Computed values

MACE-MPA-0 (machine-learned potential) run on Co1 Fe3 Mn1(010) surface (Cm), film thickness 7.9 Å finished: surface energy = 2.43 J/m²
DFT-PBEsol run on Au1 Sb4 Sn5(100) surface (I4/mmm), film thickness 6.4 Å finished: surface energy = 0.55 J/m²
DFT (LDA) run on Sr2Ag2ZrS5 (C2/m), (010) surface, 3.9 Å film (remark: doubtful: it includes the strain energy of another functional's geometry) finished: surface energy = 0.54 J/m²
DFT-r2SCAN run on Pt2Al (Pnma), (100) surface, 8.1 Å film finished: surface energy = 1.98 J/m²
PET-OMat-S (machine-learned potential) run on Mg2NiAg (P4/mmm), (110) surface, 10.8 Å film finished: surface energy = 1.00 J/m²
r²SCAN+SOC run on Sn2 Ta1(0001) surface (P6422), film thickness 14.8 Å finished: surface energy = 1.23 J/m²
MACE-MPA-0 (machine-learned potential) run on Ba2 I1 P1(11-20) surface (R-3m), film thickness 7.0 Å finished: surface energy = 0.51 J/m²
DFT-PBEsol run on Fe8Al3 (R-3m), (10-11) surface, 6.9 Å film finished: surface energy = 2.66 J/m²
DFT-HSE06 run on Au5Zn2 (C2/c), (001) surface, 7.3 Å film (remark: doubtful: it includes the strain energy of another functional's geometry) finished: surface energy = 0.89 J/m²
SOGGA run on As2 Cu1 Y2(11-20) surface (P63/mmc), film thickness 4.1 Å (remark: doubtful: it includes the strain energy of another functional's geometry) finished: surface energy = 1.36 J/m²
DFT-PBEsol run on double perovskite Ba2CaTeO6(110) surface, film thickness 5.9 Å finished: surface energy = 1.09 J/m²
DFT-r2SCAN run on KRhF6 (R-3m), (11-20) surface, 7.5 Å film finished: surface energy = 0.11 J/m²
DFT (LDA) run on Fe1 Nb1 P1(010) surface (Pnma), film thickness 3.6 Å (remark: doubtful: it includes the strain energy of another functional's geometry) finished: surface energy = 3.17 J/m²
PET-OMAD-S+D3(BJ) (machine-learned potential) run on ordered Mg0.5Cd0.5Te(010) surface (Cm), film thickness 6.9 Å finished: surface energy = 0.53 J/m²
AM05 run on LaPtAuSi2 (P4/nmm), (100) surface, 8.6 Å film (remark: doubtful: it includes the strain energy of another functional's geometry) finished: surface energy = 1.52 J/m²
DFT-HSE06 run on Cu1 La1 Ni1 Y1(010) surface (Amm2), film thickness 11.3 Å (remark: doubtful: it includes the strain energy of another functional's geometry) finished: surface energy = 1.05 J/m²
r²SCAN+SOC run on Nb6Mo (C2/m), (100) surface, 15.3 Å film finished: surface energy = 2.44 J/m²
DFT-r2SCAN run on HgIn4As4Se (R3m), (11-20) surface, 4.3 Å film finished: surface energy = 0.37 J/m²
DFT-PBEsol run on Cd1 Cs1 Li1 Te2(100) surface (I-4m2), film thickness 11.5 Å finished: surface energy = 0.41 J/m²
BEEF-vdW run on GeSiCSn (Pmm2), (010) surface, 13.2 Å film (remark: doubtful: it includes the strain energy of another functional's geometry) finished: surface energy = 0.99 J/m²
DFT (LDA) run on ordered Cs0.5Rb0.5BiS2(100) surface (C2), film thickness 19.6 Å (remark: doubtful: it includes the strain energy of another functional's geometry) finished: surface energy = 0.23 J/m²
r²SCAN+SOC run on P2 Pt2 Sr1 Y1(11-20) surface (P-3m1), film thickness 8.2 Å (remark: doubtful: it includes the strain energy of another functional's geometry) finished: surface energy = 1.33 J/m²
DFT-PBEsol run on bct Sn (I4/mmm), (101) surface, 15.4 Å film finished: surface energy = 0.48 J/m²; vs measured: Sn (I41/amd): mean surface energy 0.69 J/m²
HSEsol run on Au1 Ge1 Zr4(101) surface (P4/mcc), film thickness 8.4 Å (remark: doubtful: it includes the strain energy of another functional's geometry) finished: surface energy = 1.87 J/m²